Computed values

Crystal, Symmetry, System, Functional, Remark, Result
InAlPSb, P4̄m2, -, PBEsol, -, cell volume per atom 27.0 A^3/atom
Fe₄Co₄PtNi, Amm2, -3% strain applied along the [001] axis, PBEsol, -, a 3.561 Å; cell length b 3.613 Å; cell length c 17.33 Å; crystal density 10.62 g/cm3; mean nearest-neighbour distance 2.462 Å; minimum distance from Fe to its nearest neighbors 2.428 Å
Fe₃CoPdMn, P3m1, P = 10 GPa, LDA, -, net spin moment 1.95 Bohr magnetons per atom
CaNiF6, R-3, +2.4% biaxial strain in the (11-20) plane, PBEsol+U, -, strain energy 2.562 meV/atom; avg. in-plane stress (+ = tension) 1.287 GPa
Ta3Ru2, R-3m, -, HSE06, doubtful: it includes the strain energy of another functional's geometry, heat of formation 0.09 eV atom⁻¹
Hf₂VS₂Se₄, Cm, under biaxial strain of -1% in the (001) plane, rev-vdW-DF2, -, net spin moment 0.13 Bohr magnetons per atom
lacunar spinel Nb₄GaS₈, -, P = 8 GPa, TM, -, DOS near EF (about ±0.4 eV) 0.458 states/eV per atom
Li3PuO4, I4/mmm, -, PBEsol, doubtful, DOS near EF (about ±0.2 eV) 0.418 states/eV per atom; spin polarization ratio near the Fermi energy 100 %